Calculated properties

HSE06 run on rutile TiO2 (space group P42/mnm), Ag on Ti's site, charge -2, spin 1/2, about C2h symmetry, nucleus: Ti with 6 O at 1.81 to 2.03 Å, 2.95 Å from the atom with the most spin, mean of 2 alike (remark: hardly checked against measurements for such a metal) finished: ⁴⁷Ti hyperfine matrix eigenvalue with the smallest absolute value = 0.57 MHz, principal value of A(⁴⁷Ti) with the second-largest magnitude = 0.69 MHz, ⁴⁷Ti hyperfine matrix eigenvalue with the largest absolute value = 0.82 MHz, core contribution to A_iso(⁴⁷Ti) = -0.39 MHz